compound  space group  method  remark  result
NbLa₃N₄  Pmn2₁, #31  r²SCAN  -  minimum Nb–N interatomic distance 1.93 Å; minimum La–N interatomic distance 2.39 Å
CsNiO2  C2/c  r2SCAN+U  -  ΔE to next VB (same spin) 0.00 eV
NaAmP2S6  P-1  HSE  -  calculated direct band gap 1.75 eV
Cr₂Hf  Fd-3m, #227  r²SCAN  metallic, and in good metals electrons carry most of the heat  Pugh's ductility index (B/G) 0.94; longitudinal elastic wave velocity (v_l) 3.93 km s⁻¹; sound velocity v_T (shear mode) 2.61 km s⁻¹; average speed of sound 2.85 km s⁻¹; T_Debye 339 K; glass limit of κ_lat 0.81 W/m·K
MnTlSbS₃  P2₁/m, #11  r2SCAN+rVV10 shifted to the HSE06 gap  -  long-wavelength refractive index 2.84; high-frequency dielectric constant 8.04; refractive index at a wavelength of 589 nm 3.31; Δn(λ → ∞) 0.430; optical anisotropy Δn (589 nm) 0.524; optical absorption edge at 1 μm⁻¹ (direct transitions only) 2.13 eV
Ni₄Nb₃As₄  Pm, #6  r²SCAN  -  volume per atom 15 Å³ per atom
MnZnS₂  P3m1, #156  r²SCAN  -  11 component of the elastic stiffness tensor in Voigt notation 100 GPa; 12 component of the elastic stiffness tensor in Voigt notation 50.0 GPa; 13 component of the elastic stiffness tensor in Voigt notation 47.5 GPa; 33 component of the elastic stiffness tensor in Voigt notation 127 GPa; 44 component of the elastic stiffness tensor in Voigt notation 20.8 GPa; 14 component of the elastic stiffness tensor in Voigt notation -0.5 GPa
InCd₂AgS₄  I-42m, #121  GW (G0W0@r2SCAN)  -  QP weight at the VBM 0.76; quasi-particle pole strength at the conduction band bottom 0.80
Zr3NiAu2Zn3  P-62m  r²SCAN  -  calculated band gap with SOC 0.00 eV
Ca2PtGaO6  P21/c  r²SCAN  -  principal EFG component V_zz at the Ca site -2.36 ×10²¹ V/m²; Ca quadrupolar asymmetry parameter η_Q 0.27; magnitude of the Ca quadrupole coupling constant 2.33 MHz; highest Ca NQR frequency 0.495 MHz; principal EFG component V_zz at the Ga site -1.12 ×10²¹ V/m²; Ga quadrupolar asymmetry parameter η_Q 0.51
Ga₄PtMg  Cmcm, #63  r²SCAN  -  principal EFG component V_zz at the Mg site 2.26 ×10²¹ V/m²; Mg quadrupolar asymmetry parameter η_Q 0.49; magnitude of the Mg quadrupole coupling constant 10.9 MHz; highest Mg NQR frequency 3.13 MHz
Na₂ScCO₇P  P2₁/m, #11  r²SCAN  -  E_hull 20 meV atom⁻¹; E_coh 5.61 eV/atom; density 2.60 g/cm³
SrPd2Ge2  I4/mmm  r²SCAN  -  interband part of Im ε(ω) at a photon energy of 0.5 eV 51; interband part of Im ε(ω) at a photon energy of 0.75 eV 23; interband part of Im ε(ω) at a photon energy of 1 eV 15; interband part of Im ε(ω) at a photon energy of 1.25 eV 12; interband part of Im ε(ω) at a photon energy of 1.5 eV 10; interband part of Im ε(ω) at a photon energy of 2 eV 10
Ag₂Rb₃CsP₂  Pm, #6  r2SCAN+rVV10 shifted to the HSE06 gap  -  calculated E_onset − E_g 0.38 eV; optical absorption edge at 10 μm⁻¹ (direct transitions only) 2.42 eV; absorption coefficient at 589 nm from direct transitions 1.8 per μm; ideal solar conversion efficiency of a 0.5 micron thick PV cell without phonon-assisted absorption 20.2 %
PtPd₈  I4/mmm, #139  r²SCAN  -  magnetisation μ_0M 0.29 T; degree of spin polarisation at the Fermi energy -54 %
BiZnBa₂Sb  P2₁/m, #11  r2SCAN+rVV10  -  E_hull 39 meV atom⁻¹; E_coh 3.26 eV/atom; density 6.08 g/cm³; energy of formation including the spin-orbit interaction -0.963 eV/atom